Simulation summary

formula & symmetry & case & theory & remark & result \\
\hline
ScLaSi$_{2}$O$_{7}$ & C2, No. 5 & N$_\text{O}$ (site 3 of 4), x_N = 7.14% & GGA-PBE & - & M$_{tot}$ per cell 1 Bohr magnetons; maximum local spin moment 0.531 Bohr magnetons \\
θ-Al$_{2}$O$_{3}$ & - & F$_\text{O}$ (site 2 of 3), x_F = 8.33% & GGA-PBEsol & - & M$_{tot}$ per cell 0.975 Bohr magnetons; maximum local spin moment 0.107 Bohr magnetons \\
Ni & - & H$_\text{i}$ (q = 0), supercell of 27 atoms & GGA-PBE & doubtful: the k-mesh, or the interpolation on it, may be too coarse & M$_{tot}$ per cell 16.72 Bohr magnetons \\
HfZr2TiO8 & I-42m & neutral H interstitial, 24-atom cell & GGA-PBE & - & M$_{tot}$ per cell 1 Bohr magnetons; maximum local spin moment 0.545 Bohr magnetons \\
ZrHf$_{3}$S$_{8}$ & C2/m, No. 12 & Br$_\text{S}$ (site 1 of 4), x_Br = 6.25% & DFT-LDA & doubtful & M$_{tot}$ per cell 0.281 Bohr magnetons; maximum local spin moment 0.023 Bohr magnetons \\
MnO & R$\bar{3}$m, No. 166 & V$_\text{Mn}$ (q = 0), supercell of 28 atoms & GGA-PBE & - & M$_{tot}$ per cell 3 Bohr magnetons; maximum local spin moment 4.084 Bohr magnetons \\
SiGe & P$\bar{3}$m1, No. 164 & P$_\text{Ge}$ (site 2 of 3), sublattice concentration 1/24 & r2SCAN+rVV10 & doubtful: the moment doesn't fit the electron count, so bands are partly filled on this k-mesh & M$_{tot}$ per cell 0.750 Bohr magnetons; maximum local spin moment 0.031 Bohr magnetons \\
Al2InN3 & Cmc21 & neutral In vacancy, 48-atom cell & r2SCAN+D3(BJ) & - & M$_{tot}$ per cell 3 Bohr magnetons; maximum local spin moment 0.508 Bohr magnetons \\